Computed values

When YCu3S3 [#148] (300 K) is calculated with DFT-r2SCAN, the wavenumber below which modes carry 50% of the heat in a polycrystal with 100 nm grains is 45 1/cm and the wavenumber below which modes carry 90% of the heat in a polycrystal with 100 nm grains is 94 1/cm.